WMoSi4 (P4/mmm), (110) surface, 4.5 Å film / PBE / work function: 4.43 eV
monoclinic InGaS3 (C2/m, No. 12) / PBEsol / enthalpy of formation: -0.62 eV per atom